DFT results

Task: estimate the PBEsol ΔSCF on r²SCAN+rVV10 geometries result for a surface Ti atom (bonded to 5 O, and to N of the adsorbate; 1.6 Å below the adsorbate-free surface's top heavy atom) beside intact adsorbed trisilylamine on hydroxylated anatase TiO2(001) at a terminal OH coverage of 4.7 nm⁻² (θ = 0.78 nm⁻²) (remark: its lab check passed, but had no case like this; the real surface's full reconstruction is left out; its calibration, in a metal, may not carry over; less sure for a transition metal in a compound).
Answer: core-level Ti 2p3/2 binding energy (from the vacuum level of the adsorbate-free surface, calibrated to one measured line) 462.95 eV

Task: estimate the r²SCAN ΔSCF on r²SCAN+rVV10 geometries result for a surface Ti atom (bonded to 5 N, and to N of the adsorbate; level with the adsorbate-free surface's top heavy atom) beside the adsorbed product of the step SiH3(NSi2H6) → SiH3* + NSi2H6* on clean (100)-oriented TiN surface (θ = 0.86 nm⁻²) (remark: its lab check passed, but had no case like this; the program warned about the relaxation's electronic state; its calibration, in a metal, may not carry over; the product may have lower forms).
Answer: core-level Ti 2p3/2 binding energy (from the Fermi level, calibrated to one measured line) 454.90 eV